First-principles data

PBEsol run on β-USi2 (P6/mmm), (11-20) surface, 10.0 Å film finished: net magnetization = 0.6 μB per atom
r2SCAN+rVV10 run on Hf2VSnSe8 (P2/m), isolated sheet, 2 ML (remark: not the ground state) finished: VBM depth below vacuum = 5.9 eV
r2SCAN+rVV10 run on Ba2CuF6 (Cmce), neutral Cu vacancy, 36-atom cell, from the pure elements (remark: doubtful: it includes the strain energy of another functional's geometry) finished: formation enthalpy = 3.8 eV
r2SCAN run on Cs2ZnCl2F3 (Cmmm) finished: E_form = -2.2 eV per atom
HSE06 run on MgYZn (P-62m) finished: D(E) averaged from about 0.2 eV below to about 0.2 eV above EF = 0.548 states/eV per atom
SOGGA run on Li2TlBiCl6 (R-3), Mg-for-Li substitution, sublattice concentration 1/6 finished: total spin moment per cell = 1 Bohr magnetons, largest local spin magnetic moment μ_spin = 0.424 Bohr magnetons
sX-LDA run on ordered Mg0.25Zn0.75Te (P3m1), (11-20) surface, 10.8-Å-thick slab (remark: doubtful: it includes the strain energy of another functional's geometry) finished: surface formation energy = 0.4 J m-2
r2SCAN+D4 run on NaO (P63/mmc), (11-20) surface, 9.2 Å film finished: surface formation energy = 0.9 J m-2